First-principles data

[r2SCAN with HSE06's shift] amorphous germanium-selenium-sulfur (48 at.% Ge, 45 at.% Se and 7 at.% S) (remark: a learned potential made the glass): index of refraction at 1550 nm = 3.490
[r2SCAN with HSE06's shift] amorphous germanium-arsenic-selenium (5 at.% Ge, 28 at.% As and 67 at.% Se) (remark: a learned potential made the glass): index of refraction at 1550 nm = 2.738
[r2SCAN with HSE06's shift] amorphous Sb40Se32Te28 (remark: a learned potential made the glass): index of refraction at 1550 nm = 4.103
[r2SCAN with HSE06's shift] amorphous germanium-tellurium (41 at.% Ge and 59 at.% Te) (remark: a learned potential made the glass): index of refraction at 1550 nm = 4.578
[r2SCAN with HSE06's shift] amorphous tin-germanium-tellurium-selenium (6 at.% Sn, 20 at.% Ge, 35 at.% Te and 39 at.% Se) (remark: a learned potential made the glass): index of refraction at 1550 nm = 3.421
[r2SCAN with HSE06's shift] amorphous Ge23Se46S31 (remark: a learned potential made the glass): index of refraction at 1550 nm = 2.286
[r2SCAN with HSE06's shift] amorphous Ge27As15Se58 (remark: a learned potential made the glass): index of refraction at 1550 nm = 2.695
[r2SCAN with HSE06's shift] amorphous silicon-selenium-sulfur (10 at.% Si, 76 at.% Se and 14 at.% S) (remark: a learned potential made the glass): index of refraction at 1550 nm = 2.375
[r2SCAN with HSE06's shift] amorphous germanium-antimony-selenium-sulfur (8 at.% Ge, 49 at.% Sb, 17 at.% Se and 26 at.% S) (remark: a learned potential made the glass): index of refraction at 1550 nm = 4.075
[r2SCAN with HSE06's shift] amorphous germanium-silicon-antimony-tellurium (6 at.% Ge, 11 at.% Si, 47 at.% Sb and 36 at.% Te) (remark: a learned potential made the glass): index of refraction at 1550 nm = 5.054
[r2SCAN with HSE06's shift] amorphous germanium-arsenic-tellurium-selenium (5 at.% Ge, 6 at.% As, 10 at.% Te and 79 at.% Se) (remark: a learned potential made the glass): index of refraction at 1550 nm = 2.824
[r2SCAN with HSE06's shift] amorphous As31Sb15Se54 (remark: a learned potential made the glass): index of refraction at 1550 nm = 3.124